Computed values

## C₂₆H₂₀B₂Br₂N₄O₄ (P-1, #2)
r²SCAN+rVV10 results
electron effective mass m*: 9.60 m_0